DFT results

Formula & Symmetry & Functional & ΔH_f [eV/atom] \\
\hline
ZrMo2O8 & C2/m & r²SCAN+rVV10 & -2.54 \\
tetragonal CdZn₁₂ & I4/mmm & r2SCAN meta-GGA & 0.07 \\
hexagonal InNbS₂ & P6̄m2 & rev-vdW-DF2 & -0.98 \\
trigonal Na₂LiRhH₆ & P3̄m1 & r²SCAN+rVV10 & -0.43 \\
hexagonal BaAuBi & P6₃/mmc & r²SCAN+rVV10 & -0.92 \\
trigonal Re₄MnC₂ & P3̄m1 & r2SCAN meta-GGA & 0.07 \\
hexagonal Dy₂Ni₂As & P6₃/mmc & r2SCAN meta-GGA & -0.88 \\
La2CdSe4 & I-42d & r²SCAN+rVV10 & -1.82 \\
CuNi2O4 & P2/m & r2SCAN meta-GGA & -0.95 \\
Na2LiF3 & P-3m1 & DFT (PBEsol) & -2.75 \\
LiBeAlF6 & P1 & r2SCAN meta-GGA & -3.51 \\
monoclinic K₃BP₂ & P2₁/c & r²SCAN+rVV10 & -0.53 \\